Computed values

La8Zn7GeC8 [Cm] by r2SCAN → calculated Eg 0.0 eV
Ba3SrTa2O9 [P63/m] by HSE06 → calculated Eg 5.7 eV